First-principles data

r²SCAN+rVV10 predicts that monoclinic Ba2Sr2Sb3 [C2/m] has a calculated hydrostatic deformation potential of the lowest direct gap (dE/d ln V) of 1.63 eV and an inverse volume compressibility of 27.7 GPa.
r²SCAN gives Bi6SeO12 [R-3] a calculated hydrostatic deformation potential of the lowest direct gap (dE/d ln V) of 1.99 eV and an inverse volume compressibility of 72.3 GPa.
r²SCAN predicts that LiTlF4 [I41/a] has a calculated hydrostatic deformation potential of the lowest direct gap (dE/d ln V) of -4.97 eV and an inverse volume compressibility of 86.4 GPa.
r²SCAN predicts that cubic CaCu3Sn4O12 [Im-3] has a calculated hydrostatic deformation potential of the lowest direct gap (dE/d ln V) of -6.81 eV, a d ln M/d ln V of 0.04 and an inverse volume compressibility of 201 GPa.
r²SCAN predicts that orthorhombic AuInSnS3 [Cmcm] has a calculated hydrostatic deformation potential of the lowest direct gap (dE/d ln V) of 3.59 eV and an inverse volume compressibility of 44.8 GPa.
r²SCAN+rVV10 predicts that monoclinic MnTi2S6 [C2/m] has a calculated hydrostatic deformation potential of the lowest direct gap (dE/d ln V) of 2.26 eV, a d ln M/d ln V of 0.23 and an inverse volume compressibility of 30.6 GPa.
r²SCAN+U gives monoclinic SrLaCoMnO6 [Cm] a calculated hydrostatic deformation potential of the lowest direct gap (dE/d ln V) of 0.62 eV, a d ln M/d ln V of 0.18 and an inverse volume compressibility of 180 GPa.
r²SCAN gives monoclinic CuMg(SeO3)2 [C2/m] a calculated hydrostatic deformation potential of the lowest direct gap (dE/d ln V) of 0.11 eV, a d ln M/d ln V of -0.02 and an inverse volume compressibility of 44.8 GPa.